Calculated properties

Q: What does HSE give for SrMgH4 [Cmc21, no. 36]?
A: The computed energy gap is 3.7 eV.

Q: What does r²SCAN give for BaMo2As2 [P4/mbm, no. 127]?
A: The computed energy gap is 0.0 eV.

Task: estimate the HSE result for LaAuO2 [R-3m, no. 166].
Answer: computed energy gap 3.7 eV

Task: estimate the evGW0 result for La2PO2 [P-1].
Answer: computed energy gap 1.4 eV

Q: What does HSE give for AgScS2 [Cm]?
A: The computed energy gap is 2.0 eV.

Task: estimate the r²SCAN result for Sr2Pt [Pnma].
Answer: computed energy gap 0.0 eV

Task: estimate the HSE06+D3 result for Tl6Se2IBr [Pmn21, no. 31].
Answer: computed energy gap 1.2 eV

Task: estimate the HSE result for K2SrCl4 [I-42d, no. 122].
Answer: computed energy gap 6.6 eV

Q: What does r²SCAN give for Bi3Rh3W5O24 [P1, no. 1]?
A: The computed energy gap is 1.3 eV.

Task: estimate the HSE result for Na2NiO2 [Immm, no. 71].
Answer: computed energy gap 3.3 eV

Q: What does HSE give for Li2PbMoO6 [R3, no. 146]?
A: The computed energy gap is 2.6 eV.

Q: What does r²SCAN give for Pd2SnGe [P21/m]?
A: The computed energy gap is 0.0 eV.

Task: estimate the HSE result for Ag2HfS3 [Cmce, no. 64].
Answer: computed energy gap 2.0 eV

Q: What does HSE give for Cs3AcAsO3(AsO4) [P3m1, no. 156]?
A: The computed energy gap is 4.9 eV.

Q: What does DD-r2SCANH with spin-orbit coupling give for K2ZrBr2Cl4 [C2/m, no. 12]?
A: The computed energy gap is 6.0 eV.

Q: What does r2SCAN+rVV10 give for SrRhGa [I4/mmm, no. 139]?
A: The computed energy gap is 0.0 eV.

Task: estimate the r2SCAN+rVV10 result for BeSiP2 [I-42d].
Answer: computed energy gap 1.4 eV

Task: estimate the HSE result for Li2Ce4N4S3 [I4/mmm, no. 139].
Answer: computed energy gap 2.2 eV

Q: What does HSE give for Ca4S3F2 [R-3m, no. 166]?
A: The computed energy gap is 3.9 eV.

Q: What does r²SCAN give for PrZrGe [I4/mmm] (remark: 4f levels left out)?
A: The computed energy gap is 0.0 eV.

Task: estimate the r²SCAN result for Nd2BeTiO6 [R-3, no. 148] (remark: 4f levels left out).
Answer: computed energy gap 3.6 eV

Q: What does HSE give for Tl2HgO2 [I4/mmm, no. 139]?
A: The computed energy gap is 1.0 eV.

Task: estimate the HSE result for Er4Cu(C2O4)2(HPO3)4(OH)·7H2O [P1, no. 1] (remark: 4f levels left out).
Answer: computed energy gap 3.8 eV

Q: What does HSE give for zirconium nitride fluoride [P4/nmm, no. 129]?
A: The computed energy gap is 3.3 eV.

Task: estimate the HSE result for Tl2GaAlO4 [R3, no. 146].
Answer: computed energy gap 3.5 eV

Task: estimate the GGA-PBE result for CaIrAl [Pnma].
Answer: computed energy gap 0.0 eV

Q: What does HSE give for bismuth sesquioxide [P-3m1, no. 164]?
A: The computed energy gap is 2.0 eV.
Measurements on Bi2O3 (α, monoclinic, P21/c) find a band gap of 2.85 eV.

Q: What does HSE give for silver hexafluorotantalate [P42/mcm, no. 132]?
A: The computed energy gap is 5.5 eV.

Q: What does r²SCAN give for RhB3S3 [Cm, no. 8]?
A: The computed energy gap is 2.4 eV.

Task: estimate the HSE result for Cs8S11 [Pm, no. 6].
Answer: computed energy gap 2.3 eV

Task: estimate the r²SCAN result for La2Ru2Al [Immm, no. 71].
Answer: computed energy gap 0.0 eV

Task: estimate the HSE06+D3 result for TaOAt2 [C2/m, no. 12].
Answer: computed energy gap 1.4 eV